First-principles data

compound; symmetry; functional; remark; B/G; longitudinal speed of sound [km s⁻¹]; speed of sound (transverse waves) [km s⁻¹]; Debye velocity [km s⁻¹]; TD [K]; κ_min [W/mK]
cobalt pyroborate (Co2B2O5); P-1, no. 2; r2SCAN+U; -; 2.82; 7.06; 3.46; 3.89; 542; 1.7
Sm3Ir4Sn13; Pm-3n, no. 223; r²SCAN; metallic, and in good metals electrons carry most of the heat; 1.79; 4.17; 2.36; 2.63; 275; 0.61
CaMn2O4; Pbcm, no. 57; r2SCAN+U; -; 1.61; 7.08; 4.13; 4.58; 614; 1.7
CaInBr3; Cmcm, no. 63; r2SCAN+rVV10; -; 2.30; 3.00; 1.57; 1.76; 166; 0.34